First-principles data

r²SCAN run on Ba2NiSeO6 (Fm-3m) (remark: not the ground state) finished: formation energy from the elements = -1.86 eV/atom
HSE06 run on SrGeSe2 (Cm) finished: formation energy from the elements = -1.20 eV/atom